Computed values

HfO₂ (space group Pca2₁), N_O–N_O complex, charge -1, spin 1/2, on the O site with 3 Hf at a mean 2.10 Å and the O site with 4 Hf at a mean 2.18 Å, about C1 symmetry, nucleus: O with 4 Hf at 2.12 to 2.26 Å, 2.8 Å from the atom with the most spin by HSE06 (remark: this charge is never the stable one; the electron may be partly the host's own) → site-projected net spin of p character (PAW sphere) 0.019 electrons
monoclinic ZrO₂, Ag_Zr center, charge +2, spin 1/2, about C1 symmetry, nucleus: O with 4 Zr at 2.16 to 2.28 Å, 2.54 Å from the atom with the most spin by HSE06 (remark: a lower, rearranged state exists) → site-projected net spin of p character (PAW sphere) 0.024 electrons
ZrHfO₄ (space group Pc), Mg_Hf–F_O complex, polar orthorhombic phase, Hf and Zr in alternate (001) planes, charge 0, spin 1/2, on the O site with 1 Hf and 2 Zr at a mean 2.11 Å, about C1 symmetry, nucleus: O with 2 Zr at 2.05 to 2.15 Å and 1 Hf at 2.13 Å, 2.78 Å from the atom with the most spin by HSE06 (remark: this charge is never the stable one) → site-projected net spin of p character (PAW sphere) 0.019 electrons
θ-Al₂O₃ (space group C2/m), v_O–Si_Al complex, charge 0, spin 1/2, on the Al site with 4 O at a mean 1.77 Å and the O site with 3 Al at a mean 1.79 Å, about C1 symmetry, nucleus: O with 3 Al at 1.75 to 1.88 Å, 1.87 Å from the atom with the most spin by HSE06 → site-projected net spin of p character (PAW sphere) 0.030 electrons
wurtzite GaN (space group P63mc), Ge on Ga's site next to interstitial F, charge +1, spin 1/2, about C1 symmetry, nucleus: N with 3 Ga at 1.89 to 1.95 Å and 1 F at 2.15 Å, with the most spin by HSE06 (remark: this charge is never the stable one) → site-projected net spin of p character (PAW sphere) 0.542 electrons
AlN, Tc_Al center, charge -1, spin 5/2, about C3v symmetry, nucleus: N with 3 Al at 1.83 to 1.84 Å and 1 Tc at 2.15 Å, 2.15 Å from the atom with the most spin, mean of 3 alike by HSE06 → site-projected net spin of p character (PAW sphere) 0.073 electrons